Calculated properties

| Formula | Space group | Method | Lowest optical phonon at the zone centre (negative if imaginary) [cm⁻¹] |
|---|---|---|---|
| Pd4Au3In2 | C2/m | DFT (PBEsol) | 52.51 |
| Co6Nb6Ta | R-3m, No. 166 | DFT (PBEsol) | 84.40 |
| Ir2VZn | P4/mmm, No. 123 | PET-OMAD-S (machine-learned potential) | 86.12 |
| Ag5Pt7 | C2/m, No. 12 | DFT (PBEsol) | 68.83 |
| TiBi2 | I4/mcm | DFT (PBEsol) | 73.23 |
| CoCu2 | P2/m, No. 10 | DFT (PBEsol) | 104.5 |
| Ba2SrS3 | Immm | DFT (PBEsol) | 78.32 |
| NiPd2Sc3 | P-3m1, No. 164 | SevenNet-0 (machine-learned potential) | 35.40 |
| Mo2NiRu3 | P-6m2, No. 187 | DFT (PBEsol) | 68.66 |
| CoPt2Ni3 | Cm | DFT (PBEsol) | 106.4 |
| P4SbY5 | R-3m, No. 166 | DFT (PBEsol) | 71.79 |
| HfTe4Ti | Imma, No. 74 | DFT (PBEsol) | 52.87 |